Simulation summary

compound; case; theory; result
W(110) (clean surface); "(cyclopentadienyl)tris(dimethylamido)zirconium adsorbed on a full inhibitor layer of aniline (bound by aniline → C6H6N* + ½ H2; 2.7 per nm²), 1.48 nm² of surface per supercell"; r²SCAN+rVV10; "d_min(H_molecule–C_inhibitor) 2.44 Å; h(Zr) of the precursor above the uppermost heavy atom of the unperturbed layer 1.6 Å; net Bader charge of the adsorbed molecule -0.01 e"
HfO₂(1̄11) (monoclinic, hydroxylated, terminal OH 2.3/nm², bridging OH 2.3/nm²); "bis(ethylcyclopentadienyl)ruthenium adsorbed on a full inhibitor layer of aniline (bound by aniline + OH* → C6H6N* + H2O; 4.6 per nm²), 1.31 nm² of surface per supercell"; r²SCAN+rVV10; "d_min(H_molecule–C_inhibitor) 2.65 Å; h(Ru) of the precursor above the uppermost heavy atom of the unperturbed layer 4.3 Å; net Bader charge of the adsorbed molecule 0.00 e"